DFT results

- Σ5 (310)[001] symmetric tilt coincidence-site-lattice boundary in CsCl-type RhAl with Ti occupying the Rh site, one solute per 0.84 nm² of boundary area: r2SCAN (remark: not checked against measurements) solute binding energy at the most stable site relative to a substitutional site in bulk RhAl, negative if bound -1.47 eV